Calculated properties

SevenNet-0 (machine-learned potential) predicts that Ba4TiSnO8 [C2/m, No. 12] (remark: without LO-TO splitting) has a highest optical phonon frequency at Γ of 634 cm-1.

PBEsol gives wurtzite cadmium(II) selenide [P63mc, No. 186] (applied [11-20]–[1-100] shear of +1.5%) (remark: without LO-TO splitting) a highest optical phonon frequency at Γ of 190 cm-1.